RuAl [Pm-3m], free-standing 0.81 nm diameter [111] nanowire, 20 atoms per repeat, as Al10Ru10 by RPBE on rescaled r²SCAN geometries (remark: functionals differ widely on its moments) → maximum atomic magnetic moment 0.27 μ_B, minimum atomic magnetic moment m_min (negative when opposite to the largest moment) -0.27 μ_B, summed site magnetic moments Σm_i per 20-atom cell 0.01 μ_B
Mo [Im-3m, cubic], freestanding (110) thin film (t = 0.22 nm), 1-atom-thick layer by PBEsol on rescaled r²SCAN geometries (remark: the relaxation wasn't fully converged; functionals differ widely on its moments) → maximum atomic magnetic moment 0.00 μ_B
Co [P63/mmc, hexagonal], cleavage along a (0001) plane doped with P at Co sites, Γ_P = 4.78 nm⁻² (1 per 4 primitive 2D cells), cell charge q = 0, cleaved between atomic planes spaced by 1.98 Å by DFT-PBEsol → max. atomic magnetic moment (rigid opening displacement δ = 2.2 Å) 1.76 μ_B, maximum atomic moment m_max in the large-separation limit of rigid cleavage 1.76 μ_B
Rh [Fm-3m], free-standing 1.76 nm thick (111) film, 8 atomic layers, with 8 H atoms/nm² adsorbed in an ordered layer on the top face by PBEsol on rescaled r²SCAN geometries (remark: functionals differ widely on its moments) → maximum atomic magnetic moment 0.00 μ_B
AlIr [Pm-3m, cubic], freestanding 0.96-nm-diameter nanowire oriented along the [111] direction, 28 atoms/cell, cell formula Al14Ir14 by DFT-r2SCAN (remark: magnetic here, unlike the bulk, perhaps spuriously; functionals differ widely on its moments; another spin state competes) → maximum atomic magnetic moment 0.12 μ_B, minimum atomic magnetic moment m_min (negative when opposite to the largest moment) 0.00 μ_B, summed site magnetic moments Σm_i per 28-atom cell 0.82 μ_B
Al [Fm-3m], cleavage through a sheet of Cr on Al sites in the (111) plane, 3.63 Cr per nm² or 1 per 4 primitive cells of the plane, neutral cell, cut between atomic planes 2.30 Å apart by DFT-r2SCAN → max. atomic magnetic moment (rigid opening displacement δ = 2.2 Å) 3.16 μ_B, maximum atomic moment m_max in the large-separation limit of rigid cleavage 3.17 μ_B
Si [Fd-3m, cubic], cleavage along a (100) plane doped with P at Si sites, Γ_P = 1.69 nm⁻² (1 per 4 primitive 2D cells), cell charge q = 0, cleaved between atomic planes spaced by 1.36 Å by DFT-r2SCAN → max. atomic magnetic moment (rigid opening displacement δ = 1.4 Å) 0.06 μ_B, max. atomic magnetic moment (rigid opening displacement δ = 2.2 Å) 0.13 μ_B, maximum atomic moment m_max in the large-separation limit of rigid cleavage 0.22 μ_B
Os [P63/mmc, hexagonal], freestanding 0.73-nm-diameter nanowire oriented along the [0001] direction, periodic cell containing 13 atoms by DFT-r2SCAN (remark: magnetic here, unlike the bulk, perhaps spuriously; functionals differ widely on its moments; a lower magnetic state may have been missed) → maximum atomic magnetic moment 0.86 μ_B, minimum atomic magnetic moment m_min (negative when opposite to the largest moment) 0.07 μ_B, summed site magnetic moments Σm_i per 13-atom cell 5.60 μ_B